Calculated properties

Crystal & Symmetry & Case & Method & Remark & Result \\
\hline
Ir2SnGeTe8 & P-1 & - & rMS-RPBEl & - & density of states within about 0.4 eV of the Fermi level 0.430 states/eV per atom \\
Sn$_{5}$Ge$_{4}$Si$_{3}$ & Cm, #8 & - & DFT-LDA & - & density of states within about 0.4 eV of the Fermi level 0.136 states/eV per atom \\
WAl & Pm-3m & - & GW (G0W0@PBE) & - & density of states within about 0.4 eV of the Fermi level 1.125 states/eV per atom \\
ordered NbNiSi$_{0.5}$Ge$_{0.5}$ & Imma, #74 & - & WC & - & density of states within about 0.4 eV of the Fermi level 0.712 states/eV per atom \\
Ca$_{6}$La$_{3}$SrBa$_{2}$ & I4mm, #107 & +1.5% biaxial strain in the (110) plane & HSE & - & density of states within about 0.4 eV of the Fermi level 1.170 states/eV per atom; energy relative to the unstrained cell 1.412 meV/atom; mean in-plane stress, positive in tension 0.334 GPa \\
ordered SrMg$_{0.5}$Cd$_{0.5}$Al$_{4}$ & Immm, #71 & - & GGA-PBEsol & - & density of states within about 0.4 eV of the Fermi level 0.475 states/eV per atom; highest zone-centre vibration of the computed cell 313.2 cm⁻¹; energy of mixing from SrMgAl4 and SrCdAl4 in the P6/mmm structure 0.288 meV/atom \\
V3MoS5Se3 & P3m1 & on the lattice of W3MoS5Se3 & r²SCAN & - & density of states within about 0.4 eV of the Fermi level 0.190 states/eV per atom; spin polarisation near the Fermi level -49.88 %; largest spin moment on one atom 1.037 μB \\
ordered Ba$_{0.5}$Sr$_{0.5}$MgSi$_{0.75}$Ge$_{0.25}$ & I4mm, #107 & - & BLYP & - & density of states within about 0.4 eV of the Fermi level 0.128 states/eV per atom \\
Sn2GeSi6C & Cm & - & GGA-PBEsol & - & density of states within about 0.4 eV of the Fermi level 0.098 states/eV per atom; highest zone-centre vibration of the computed cell 563.6 cm⁻¹; energy of mixing from Ge3Si6C and Sn3Si6C in the Cm structure 44.09 meV/atom \\
GaAgZr$_{4}$ & I422, #97 & - & HSE & - & density of states within about 0.4 eV of the Fermi level 0.752 states/eV per atom \\
Ru$_{5}$Ge & P2/m, #10 & - & AM05 & - & density of states within about 0.4 eV of the Fermi level 1.065 states/eV per atom \\
IrRu$_{2}$CoSc$_{2}$ & C2/m, #12 & - & PBEsol+SOC & - & density of states within about 0.4 eV of the Fermi level 1.021 states/eV per atom; largest spin moment on one atom 0.717 μB; largest orbital moment on one atom, in size 0.069 μB \\
Mg2TiAl & F222 & - & GGA-PBEsol & doubtful: it relaxed to a cell whose proportions differ from the given one's by over 8% & density of states within about 0.4 eV of the Fermi level 1.041 states/eV per atom; spin polarisation near the Fermi level 4.98 %; highest zone-centre vibration of the computed cell 312.7 cm⁻¹; largest spin moment on one atom 0.181 μB; energy of mixing from Ti3Al and Mg3Al in the I4/mmm structure 154.5 meV/atom \\
GaCoMnNb & F$\bar{4}$3m, #216 & - & DFT-LDA & - & density of states within about 0.4 eV of the Fermi level 0.648 states/eV per atom \\
Ce6Ga2ON & Fm-3m & - & HSE & - & density of states within about 0.4 eV of the Fermi level 0.413 states/eV per atom; spin polarisation near the Fermi level 6.44 %; largest spin moment on one atom 0.949 μB \\
AgPdSc & Fmm2, #42 & - & GGA-PBEsol & - & density of states within about 0.4 eV of the Fermi level 0.549 states/eV per atom \\